Calculated properties

With r2SCAN meta-GGA, we obtain for Cu3BS4 (I-42m, No. 121) a unit cell dimension a of 5.017 Å, a lattice parameter c of 9.965 Å, a ρ_calc of 4.366 g/cm^3 and a mean nearest-neighbour distance of 2.054 Å.
With DFT (PBEsol), we obtain for CaLaSn4 (F-43m, No. 216) (remark: without LO-TO splitting) an ω_max(Γ) of 162 1/cm.
With DFT (PBEsol), we obtain for Pb2Zn3SeTe4 (Immm, No. 71) a DOS near E_F (about ±0.2 eV) of 0.297 states/eV per atom.
With PET-OMat-S (machine-learned potential), we obtain for MoRu3NiSi7 (Pmm2, No. 25) (remark: doubtful: it relaxed to a cell whose proportions differ from the given one's by over 8%) a lowest q = 0 optical phonon frequency ν_opt (minus sign if imaginary) of 70.63 1/cm.
Calculations on cubic perovskite BaNiO3 (Pm-3m) (on the lattice of SrNiO3) with PBEsol+DMFT yield a largest long-lived d-shell local moment in the paramagnetic state of 0.135 μB, a max. instantaneous d moment of 1.240 μB and a m*/m_band of 1.191.
With DFT (PBEsol), we obtain for KBa2BiO5 (Immm, No. 71) (-1% equibiaxial strain in (010)) a conduction-band effective mass of 0.72 m0.
With HSE06+D3, we obtain for AlGa3TeSeS2 (P1) (P1 order with 0% unlike pairs) a calculated band-gap energy of 1.9 eV.
Calculations on BiTlF6 (R-3) with PET-MAD-S 1.6 (machine-learned potential) yield a volume per atom of 17 Å^3/atom.
With PBEsol+DMFT, we obtain for Re3Pd5 (P2/m, No. 10) (at the lattice parameters of Mn3Pd5) a calculated band-gap energy of 0.0 eV.
Calculations on Y3Se2S2 (C2/m, No. 12) with DFT (PBEsol) yield a volume per atom of 26 Å^3/atom.
Calculations on Ti2Co4CuRh (P4/mmm, No. 123) (at 7.5 gigapascals) with r2SCAN meta-GGA (remark: doubtful) yield a DOS near E_F (about ±0.4 eV) of 0.493 states/eV per atom, a spin polarization near the Fermi level of -75.28 % and a largest atomic spin magnetic moment of 1.765 μB.
With DFT-LDA, we obtain for MnNiSn (F-43m) a net magnetic moment μ of 1.0 μB/atom.